DFT results

| compound | symmetry | case | lab value | functional | remark | result |
|---|---|---|---|---|---|---|
| Tl₃Cs₂Br₅ | C2/m | - | - | hybrid DFT (HSE06) | - | unit-cell parameter a 17.53 angstrom; lattice parameter b 4.877 angstrom; c lattice constant 12.57 angstrom |
| PtRb₃O₄ | I4/mmm | neutral V(O) defect, supercell size: 32 atoms | - | DFT (PBEsol) | - | DOS within ~0.4 eV of E_F 0.775 states/eV per atom |
| TaPd3 | Pmmn | (100) surface, 9.1 Å film | - | DFT (r2SCAN) | - | specific surface energy 1.94 J/m² |
| HfTi3Ni3Si5 | Pm | neutral Si-on-Ti antisite (next to 3 Ni, 7 Si and 2 Ti), 24-atom cell | - | DFT (r2SCAN) | doubtful: a reported test of magnetic order or of stability may not show what is said of it | maximum atomic displacement in the host lattice 1.491 angstrom |
| (112̄0) TiSiC₂ surface | P3m1 | 4.9 Å thick film | - | DFT (PBEsol) | - | conduction band minimum below the vacuum level 3.87 eV |
| HgAg₂I₄ | I4̄ | neutral V(I) defect, 35-atom supercell, elemental reference states | - | DFT (r2SCAN) | - | E_f 2.18 eV |
| SnGeSi₂O₈ | P2 | neutral V(Si) defect (site 2 of 2), supercell size: 24 atoms | - | LAK | - | total spin moment per cell 4 Bohr magnetons; largest single-site spin moment (m_max) 0.656 Bohr magnetons |
| Ir₅Ti | Cmmm | - | - | r2SCAN+SOC | - | volume 14.3 Å³/atom |
| GaZnSr | Imm2 | neutral Arᵢ defect, supercell size: 24 atoms | - | r2SCAN+SOC | - | DOS within ~0.4 eV of E_F 0.351 states/eV per atom |
| (112̄0) ZnAgHf surface | P6̄m2 | 11.3 Å thick film | - | DFT (r2SCAN) | - | specific surface energy 1.66 J/m² |
| CrB-type MnB | - | C(B) defect, 8.33% C doping | - | DFT (PBEsol) | - | unit-cell parameter a 2.925 angstrom; lattice parameter b 7.489 angstrom; c lattice constant 2.922 angstrom; mean dopant-site bond length (CN = 2) 1.759 angstrom; ΔV_atom/V_atom -0.638 % |
| TiCa₆O₈ | Fm3̄m | - | - | M06-SX | - | calculated maximum bandgap in the neighbourhood of the Fermi energy 5.697 eV; calculated highest occupied to lowest unoccupied eigenvalue gap 5.697 eV |
| (110) PdRu₄Si₅ surface | P4/mmm | 8.3 Å thick film | - | hybrid DFT (HSE06) | doubtful: it includes the strain energy of another functional's geometry | specific surface energy 1.54 J/m² |
| Ti₄N₃ | I4/mmm | neutral V(Ti) defect (5-fold site), supercell size: 35 atoms | - | hybrid DFT (HSE06) | - | DOS within ~0.4 eV of E_F 0.430 states/eV per atom |
| LaSrPSe | R3m | neutral Srᵢ defect, 28-atom supercell, elemental reference states | - | DFT (r2SCAN) | doubtful | E_f 3.04 eV |
| GaInAs₂ | P4̄m2 | neutral V(Ga) defect, supercell size: 32 atoms | Ga0.5In0.5As (alloy, F-43m): band gap 0.72 eV (polycrystal, 300 K, direct, n = 5e16 to 2.5e18 cm-3, photoconductivity) | hybrid DFT (HSE06) | - | calculated maximum bandgap in the neighbourhood of the Fermi energy 0.500 eV; calculated highest occupied to lowest unoccupied eigenvalue gap 0.000 eV |
| Mg₈SeTe₇ | Pmm2 | - | - | B3LYP | - | G_H 15.49 GPa; polycrystalline Young's modulus (Hill) 40.60 GPa; Poisson's ratio (Hill) 0.310; longitudinal wave speed c_L in a polycrystal 3.956 km/s; polycrystalline transverse sound velocity 2.076 km/s; Debye temperature from elastic wave velocities 214.1 K |
| ZnMgSi₂P₄ | I4̄ | Be(Mg) defect, site fraction 1/5 | - | hybrid DFT (HSE06) | doubtful: it includes the strain energy of another functional's geometry | substitution energy E_sub 0.42 eV |
| (110) AlGa₄Co₅ surface | P4/mmm | 4.0 Å thick film | - | DFT (r2SCAN) | doubtful: it includes the strain energy of another functional's geometry | specific surface energy 1.66 J/m² |
| BaCa2Mg9 | R-3m | Ti substituting for Ca, 16.7% Ti | - | DFT (r2SCAN) | doubtful: the run may have ended in a false, metastable or unconverged electronic or spin state | DOS within ~0.4 eV of E_F 0.662 states/eV per atom; total spin moment per cell 0.005 Bohr magnetons; largest single-site spin moment (m_max) 0.003 Bohr magnetons |
| V2OH4 | C2/m | - | - | DFT (PBEsol) | - | formation energy from the elements -0.59 eV/atom |
| (110) IrCr₅ surface | P4/mmm | 4.0 Å thick film | - | DFT (PBEsol) | doubtful | net magnetization 0.25 μB/atom |
| InGaAl2O6 | C2/c | (001) surface, 5.2 Å film | - | hybrid DFT (HSE06) | - | conduction band minimum below the vacuum level 4.64 eV |
| Mo₅WTa₆ | Immm | - | - | DFT (r2SCAN) | - | formation energy from the elements -0.18 eV/atom |
| BeNa₂S₂ | C2/c | P(S) defect, site fraction 1/12 | - | HSEsol | - | calculated maximum bandgap in the neighbourhood of the Fermi energy 2.404 eV; calculated highest occupied to lowest unoccupied eigenvalue gap 1.472 eV; total spin moment per cell 1 Bohr magnetons; largest single-site spin moment (m_max) 0.326 Bohr magnetons |
| PtLaAs | P6̄m2 | - | - | PET-OMat-S (machine-learned potential) | - | bulk modulus K 99 GPa |
| Hf₂CSn | R3̄m | Y(Hf) defect, site fraction 1/14 | - | DFT (PBEsol) | - | DOS within ~0.4 eV of E_F 0.421 states/eV per atom |
| MgY2 | P4/mmm | - | - | DFT (r2SCAN) | - | unit-cell parameter a 3.734 angstrom; c lattice constant 12.80 angstrom; ρ 3.760 g/cc; avg. NN distance r_NN 3.342 angstrom; shortest interatomic distance 3.278 angstrom |
| (001) Pt₃CoFe₂ surface | P2/m | 13.0 Å thick film | - | HISS | - | E_vac − E_F 4.82 eV |
| PtHg4Cu3 | Pmmm | - | - | DFT-LDA | - | DOS within ~0.4 eV of E_F 0.304 states/eV per atom |
| (010) Ag₄SiSe₄ surface | Cm | 4.4 Å thick film | - | HISS | - | conduction band minimum below the vacuum level 5.77 eV |
| cinnabar-phase CdTe | - | Au(Cd) defect, site fraction 1/12 | - | hybrid DFT (HSE06) | doubtful: it includes the strain energy of another functional's geometry | substitution energy E_sub 1.66 eV |